{"compound": "LaAlSi2", "space_group": "P-3m1", "method": "r²SCAN", "imaginary part of the interband dielectric function at 3 eV": 17, "imaginary part of the interband dielectric function at 5 eV": 9.3}
{"compound": "Ba2Rh5Ge4", "space_group": "Fmmm", "method": "r²SCAN", "imaginary part of the interband dielectric function at 3 eV": 9.7, "imaginary part of the interband dielectric function at 5 eV": 6.4}
{"compound": "NbCo4Ga3", "space_group": "R-3m", "method": "r²SCAN", "imaginary part of the interband dielectric function at 0.5 eV": 43, "imaginary part of the interband dielectric function at 0.75 eV": 24, "imaginary part of the interband dielectric function at 1 eV": 18, "imaginary part of the interband dielectric function at 1.25 eV": 19, "imaginary part of the interband dielectric function at 1.5 eV": 22, "imaginary part of the interband dielectric function at 2 eV": 23}
{"compound": "Sc3AgAu2", "space_group": "P-3m1", "method": "r²SCAN", "imaginary part of the interband dielectric function at 3 eV": 8.0, "imaginary part of the interband dielectric function at 5 eV": 7.2}
{"compound": "La4SnSbTe2", "space_group": "P2/m", "method": "r²SCAN+rVV10", "imaginary part of the interband dielectric function at 0.5 eV": 1.5, "imaginary part of the interband dielectric function at 0.75 eV": 1.4, "imaginary part of the interband dielectric function at 1 eV": 4.2, "imaginary part of the interband dielectric function at 1.25 eV": 8.1, "imaginary part of the interband dielectric function at 1.5 eV": 8.3, "imaginary part of the interband dielectric function at 2 eV": 8.0}
{"compound": "Ce4Rh12Si", "space_group": "Im-3m", "method": "r²SCAN", "imaginary part of the interband dielectric function at 3 eV": 18, "imaginary part of the interband dielectric function at 5 eV": 11}
{"compound": "Pt2AgSi4", "space_group": "R-3m", "method": "r²SCAN", "imaginary part of the interband dielectric function at 3 eV": 8.2, "imaginary part of the interband dielectric function at 5 eV": 9.2}
{"compound": "YIr2Si4", "space_group": "Pnma", "method": "r²SCAN", "imaginary part of the interband dielectric function at 3 eV": 15, "imaginary part of the interband dielectric function at 5 eV": 11}
{"compound": "Ca2ZnGa", "space_group": "P4/mmm", "method": "r²SCAN", "imaginary part of the interband dielectric function at 3 eV": 7.5, "imaginary part of the interband dielectric function at 5 eV": 5.1}
{"compound": "Cu3AlTe4", "space_group": "P-43m", "method": "r²SCAN", "imaginary part of the interband dielectric function at 0.5 eV": 50, "imaginary part of the interband dielectric function at 0.75 eV": 14, "imaginary part of the interband dielectric function at 1 eV": 5.4, "imaginary part of the interband dielectric function at 1.25 eV": 2.7, "imaginary part of the interband dielectric function at 1.5 eV": 1.8, "imaginary part of the interband dielectric function at 2 eV": 0.70}
{"compound": "ScNiAs", "space_group": "P63mc", "method": "r²SCAN", "imaginary part of the interband dielectric function at 0.5 eV": 19, "imaginary part of the interband dielectric function at 0.75 eV": 13, "imaginary part of the interband dielectric function at 1 eV": 11, "imaginary part of the interband dielectric function at 1.25 eV": 9.9, "imaginary part of the interband dielectric function at 1.5 eV": 11, "imaginary part of the interband dielectric function at 2 eV": 22}
{"compound": "Sr2Pd6GaP", "space_group": "R-3m", "method": "r²SCAN", "imaginary part of the interband dielectric function at 3 eV": 11, "imaginary part of the interband dielectric function at 5 eV": 4.6}
{"compound": "Hf2AsTe2", "space_group": "R-3m", "method": "r²SCAN+rVV10", "imaginary part of the interband dielectric function at 3 eV": 9.5, "imaginary part of the interband dielectric function at 5 eV": 9.5}
{"compound": "SrRh6Si3As", "space_group": "P-6m2", "method": "r²SCAN", "imaginary part of the interband dielectric function at 0.5 eV": 18, "imaginary part of the interband dielectric function at 0.75 eV": 33, "imaginary part of the interband dielectric function at 1 eV": 29, "imaginary part of the interband dielectric function at 1.25 eV": 22, "imaginary part of the interband dielectric function at 1.5 eV": 23, "imaginary part of the interband dielectric function at 2 eV": 24}
{"compound": "SrIr2In3", "space_group": "Cmcm", "method": "r²SCAN", "imaginary part of the interband dielectric function at 0.5 eV": 86, "imaginary part of the interband dielectric function at 0.75 eV": 52, "imaginary part of the interband dielectric function at 1 eV": 28, "imaginary part of the interband dielectric function at 1.25 eV": 18, "imaginary part of the interband dielectric function at 1.5 eV": 13, "imaginary part of the interband dielectric function at 2 eV": 11}
{"compound": "SrIn4", "space_group": "Cmcm", "method": "r²SCAN", "imaginary part of the interband dielectric function at 0.5 eV": 119, "imaginary part of the interband dielectric function at 0.75 eV": 76, "imaginary part of the interband dielectric function at 1 eV": 57, "imaginary part of the interband dielectric function at 1.25 eV": 41, "imaginary part of the interband dielectric function at 1.5 eV": 26, "imaginary part of the interband dielectric function at 2 eV": 14}
{"compound": "CaLaMg10", "space_group": "Pmmm", "method": "r²SCAN", "imaginary part of the interband dielectric function at 3 eV": 7.0, "imaginary part of the interband dielectric function at 5 eV": 1.8}
{"compound": "VMo2B2", "space_group": "P4/mbm", "method": "r²SCAN", "imaginary part of the interband dielectric function at 3 eV": 18, "imaginary part of the interband dielectric function at 5 eV": 14}
{"compound": "Pd2Pt6Zn", "space_group": "P4_2/mnm", "method": "r²SCAN", "imaginary part of the interband dielectric function at 3 eV": 11, "imaginary part of the interband dielectric function at 5 eV": 4.8}
{"compound": "Mg4RhPt2Au", "space_group": "R-3m", "method": "r²SCAN", "imaginary part of the interband dielectric function at 3 eV": 7.5, "imaginary part of the interband dielectric function at 5 eV": 3.9}
{"compound": "CoB", "space_group": "I4_1/amd", "method": "r²SCAN", "imaginary part of the interband dielectric function at 3 eV": 11, "imaginary part of the interband dielectric function at 5 eV": 10}
{"compound": "Ba2Pd", "space_group": "I41/amd", "method": "r²SCAN", "imaginary part of the interband dielectric function at 0.5 eV": 31, "imaginary part of the interband dielectric function at 0.75 eV": 29, "imaginary part of the interband dielectric function at 1 eV": 21, "imaginary part of the interband dielectric function at 1.25 eV": 17, "imaginary part of the interband dielectric function at 1.5 eV": 14, "imaginary part of the interband dielectric function at 2 eV": 7.4}
{"compound": "YAu4Ge2", "space_group": "Cmmm", "method": "r²SCAN", "imaginary part of the interband dielectric function at 3 eV": 13, "imaginary part of the interband dielectric function at 5 eV": 6.2}
{"compound": "Mg5Zn2Al", "space_group": "P6_3/mmc", "method": "r²SCAN", "imaginary part of the interband dielectric function at 0.5 eV": 52, "imaginary part of the interband dielectric function at 0.75 eV": 77, "imaginary part of the interband dielectric function at 1 eV": 44, "imaginary part of the interband dielectric function at 1.25 eV": 27, "imaginary part of the interband dielectric function at 1.5 eV": 36, "imaginary part of the interband dielectric function at 2 eV": 39}